Computed values

Y4ZnSi3 in P4/mmm (on the lattice of Y4ZnGa3) was studied in HSE06, where its DOS within ~0.2 eV of E_F equals 0.665 states/eV per atom.